{"compound": "TaNbB", "space_group": "No. 63", "system": "spin-orbit: if heavy", "method": "derived from Eliashberg theory (on r²SCAN's linear response, with PBEsol's spin-orbit correction)", "thermodynamic critical field at 0 K [mT]": 5}
{"compound": "Sr3Hg2In9", "space_group": "Immm", "method": "derived from Eliashberg theory (on r²SCAN's linear response, with PBEsol's spin-orbit correction)", "thermodynamic critical field at 0 K [mT]": 5}